NH2NH on Cl-precovered Rh(211) (5.6 Cl/nm²), 1.07 nm² cell
functional: rev-vdW-DF2
remark: this method missed its lab check on clean surfaces
formation energy (reference species: NH3(g), H2(g)): 0.65 eV
change in E_ads with respect to the pristine surface (positive = less strongly bound): 0.34 eV